DFT results

When the band of the antisymmetric Si-O stretch of O bonded to two Si (one mode per cell) at the reacting site before the step O-H* + O-SiH3* → (O)2SiH2* + H2 (earlier: SiH3(NiPr2) binds at O-H and loses NiPr2 as HNiPr2) on amorphous SiO2 slab bearing 4.1 OH per square nanometer of surface (1.5 nm² supercell) is calculated with DFT-PBEsol (remark: such values missed their lab check in r2SCAN+rVV10; one small patch, and a learned potential made the glass), the harmonic wavenumber is 1028 cm-1.